Computed values

Compound	Symmetry	System	Method	Result
orthorhombic zinc tin nitride (110) surface	Pna2_1, No. 33	-	r²SCAN	surface energy per unit area 1.56 J m-2
CdSbAs	R3m	-	r2SCAN+rVV10	shear modulus μ 18 GPa; Young's modulus 49 GPa
Cs2InBr5	I4mm, No. 107	-	r2SCAN+rVV10	formation energy from the elements -1.56 eV atom⁻¹
Zr3GeO8	I-42m, No. 121	-	r²SCAN	phononic thermal conductivity κ_ph parallel to the crystallographic a axis at 300 K from the BTE at the r2SCAN level 4.87 W m⁻¹ K⁻¹; r2SCAN lattice thermal conductivity κ_L in the b direction at 300 K from the phonon Boltzmann equation 4.87 W m⁻¹ K⁻¹; c-axis lattice thermal conductivity at 300 K from the Boltzmann transport equation with r2SCAN 3.82 W m⁻¹ K⁻¹; mean free path above which phonons carry half of the heat at 300 K (Boltzmann transport, r²SCAN) 9.6 nm; r2SCAN-BTE orientationally averaged lattice thermal conductivity at 300 K in the isotopically pure limit 4.55 W m⁻¹ K⁻¹; four-phonon scattering rate of heat-carrying phonons normalized to their total rate at 300 K (Boltzmann equation, r2SCAN functional) 9.0 %
scandium monogermanide (010) surface	Cmcm, No. 63	-	r²SCAN	surface energy per unit area 1.08 J m-2
RbMoO(PO4)Cl	P4/nmm, No. 129	-	r2SCAN+U	D_calc 3.43 g/cm3; energy above the lowest-energy combination of other phases -14 meV per atom
β-beryllia	-	-	PBEsol, with the gap widened to HSE06's	electronic part of the relative permittivity after widening the bandgap to that of HSE06 2.8; total (electronic + ionic) dielectric constant with the gap shifted to that of HSE06 6.8
Heusler Ni2NbGa (211) surface	Fm-3m, No. 225	without spin polarization	r²SCAN	surface energy per unit area 2.13 J m-2
Zr4AuIn3	P4/mmm	-	r2SCAN, intrinsic part, bands filled at 300 K	r2SCAN spin Hall conductivity with spin polarization parallel to the spin current 18 ħ/e S/cm; spin-Hall conductivity (SHC) at the r²SCAN level -246 ħ/e S/cm
Hf7TiO16 (111) surface	P-1, No. 2	-	r²SCAN	surface energy per unit area 1.19 J m-2
Sr5P8	C2/m	-	perturbation theory (r2SCAN)	high-frequency dielectric constant ε_∞ used in the AMSET calculation 7.8
SrThN2	R-3m, No. 166	-	r2SCANh	computed minimum direct energy gap 1.84 eV; computed energy gap including spin-orbit interaction 1.53 eV; D_calc 7.92 g/cm3; energy above the lowest-energy combination of other phases -182 meV per atom
Heusler Fe2CrAl (110) surface	-	-	r²SCAN	work function φ 4.69 eV
Cs3Cr2Br9	P6_3/mmc, No. 194	-	HSE06	computed minimum direct energy gap 3.14 eV
NbRhP	Pnma	-	PBEsol	ω_ln 11.4 meV; London penetration depth λ_L in the clean limit 95 nm; intrinsic coherence length ξ_0 22 nm; superconducting gap anisotropy on the Fermi surface 42 %; λ⟨ω²⟩ 323 meV²
LuCu2O4	I4_1/a, No. 88	-	r2SCAN+U	site magnetic moment (max.) 0.64 μ_B